First-principles data

formula; symmetry; system; method; remark; surface energy [J/m²]
tetragonal TaTiGaO₆(100) surface; P4₂nm; -; r2SCAN meta-GGA; -; 1.1
FeRuIr; P3m1; (0001) surface; r2SCAN meta-GGA; -; 2.3
hexagonal Co₆Fe₆Er₂P₇(101̄0) surface; P6̄; -; r2SCAN meta-GGA; -; 1.8
monoclinic Ti₂BaTe₄(111) surface; P2/m; -; r²SCAN+rVV10; -; 0.4
CoNi6Ga; P4/mmm; (201) surface; r2SCAN meta-GGA; -; 2.0
monoclinic WCrF₆(010) surface; P2₁/m; -; r²SCAN+U; perhaps lowered by a distortion; 0.7
KTlBiF6; P21/c; (100) surface; r2SCAN meta-GGA; may be polar; 1.2
trigonal MnCuLiSe₂(112̄0) surface; P3m1; -; r2SCAN meta-GGA; -; 0.5
Heusler GaVFe₂(311) surface; -; -; r2SCAN meta-GGA; -; 2.5
Zr3O; P6322; (11-20) surface; r2SCAN meta-GGA; -; 1.9
tetragonal SnNi₉Hf₂(001) surface; P4/mmm; spin polarisation off; GGA-PBEsol; -; 2.1
orthorhombic Zn₂MgSe₃(010) surface; Cmc2₁; -; r2SCAN meta-GGA; -; 0.4
monoclinic SnPb₃AuKRbCs(101̄) surface; Pc; -; r²SCAN+rVV10; -; 0.3
tetragonal Sn₅OsRu₈ReTa₃Lu₂(118) surface; I4̄m2; -; r2SCAN meta-GGA; -; 2.3
HfSnSe3; R-3; (10-14) surface; r²SCAN+rVV10; -; 0.4
orthorhombic BiCuK₂(310) surface; Cmcm; -; r2SCAN meta-GGA; -; 0.2
trigonal PdNi₂Co₁₅(213̄0) surface; P3̄1m; -; r2SCAN meta-GGA; -; 2.5
beta-Bi₂Rh(100) surface; -; -; r²SCAN+rVV10; -; 0.3
tetragonal FeV(310) surface; I4/mcm; -; GGA-PBEsol; perhaps lowered by a distortion; 2.6
cubic NiAgKF₆(100) surface; F4̄3m; -; r²SCAN+U; -; 0.5
orthorhombic MnCr₃V(100) surface; Cmmm; -; r2SCAN meta-GGA; -; 2.4
orthorhombic SnHgSe(021) surface; Cmme; -; r²SCAN+rVV10; -; 0.4
NaFeO2; R3; (11-20) surface; r2SCAN meta-GGA; -; 0.9
Cs2HgSn; I-4c2; (001) surface; r2SCAN meta-GGA; perhaps lowered by a distortion; 0.2